DFT results

According to r²SCAN, PdAuSn4 (space group P4/mmm) has an unscreened intraband plasma energy of 6.77 eV, a lowest unscreened intraband plasma energy over electric-field directions of 6.71 eV, an energy of the lowest plasmon mode of 13.04 eV, a plasmonic figure of merit −ε′/ε″ at 633 nm of 1.1, a solar energy absorption of an opaque layer of 27 % and a visible light transmittance of a 10 nm film of 25 %.

At the r²SCAN level, Li₃CuAl₂O₆ (space group C2/m) shows a formation energy of -2.39 eV/atom.

According to r²SCAN, Ti3Sn (space group Pm-3m) has a mean Bader effective charge QB of Ti of 0.61 e and a mean Bader effective charge QB of Sn of -1.82 e.

According to r²SCAN, BaGaGe (space group P63/mmc) has an unscreened intraband plasma energy of 3.28 eV, a lowest unscreened intraband plasma energy over electric-field directions of 2.63 eV, an energy of the lowest plasmon mode of 11.32 eV, a solar energy absorption of an opaque layer of 58 %, a visible light transmittance of a 10 nm film of 29 % and a width of the photon-energy range with hyperbolic dispersion of 0.00 eV.

According to r2SCAN+rVV10, ordered PbBr₀.₅Cl₁.₅ (space group P3m1) has a Cl 3p-band center vs. VBM (occupied states) of -1.90 eV.

According to r²SCAN, thiospinel CuTi₂S₄ (space group Fd3̄m) has a volume-normalized absorption cross section of a small nanosphere in water (400–700 nm) of 18 μm²/μm³ and a volume-normalized absorption cross section of a small nanosphere in water (700–1350 nm) of 6.6 μm²/μm³.

According to r²SCAN, La₃Rh₂Ge₄ (space group C2/m) has a mean interband ε″ (800–2500 nm) of 29.

At the r2SCAN+rVV10 level, C₁₃H₁₃N₃O₄ (space group P2₁) shows an electron occupation of the 2p subshell per nitrogen atom of 3.3 and a N 2p-band center vs. VBM (occupied states) of -7.45 eV.